First-principles data

When NH₂N(a) → NH₂(a) + N(a) on the Rh(211) facet is calculated with RPBE//rev-vdW-DF2, the forward barrier E_a,fwd, referenced to the adsorbed reactant is 0.61 eV.